* cobalt aluminide (CoAl) (space group Pm-3m), mode I cleavage on (110), cleaved between atomic layers 1.99 Å apart, each surface terminated by both Co and Al: RPBE on rescaled r2SCAN geometries (remark: not checked against measurements; alternating moments, which are left out, would lower it) rigid work of separation (both faces together, unrelaxed) 4.09 J/m², peak traction (in rigid separation, estimated at r2SCAN's peak opening) 30.7 GPa
* vanadium nitride (VN) (space group Fm-3m), mode I cleavage on (110), cleaved between atomic layers 1.45 Å apart, each surface terminated by both V and N: r²SCAN (remark: not checked against measurements; a lower magnetic state may have been missed; in r2SCAN the structure is unstable, or nearly so, even before it's strained; r2SCAN probably overstates the clean faces' magnetism) rigid work of separation (both faces together, unrelaxed) 5.81 J/m², rigid work of separation per broken bond 1.08 eV